Calculated properties

| formula | method | average electronic part of the relative permittivity | polarization-averaged long-wavelength refractive index | optical birefringence (extraordinary minus ordinary) | expt. |
|---|---|---|---|---|---|
| fluorite CaF2 | DFT-PBEsol | 2.318 | 1.522 | 0.000 | electronic permittivity = 2.06 (fluorite, at optical frequencies), refractive index = 1.42 (at 2000 nm, 298 K); CaF2 (Fm-3m): size of the birefringence = 0.0025 (evaporated film, from columnar microstructure, optic axis normal to film) |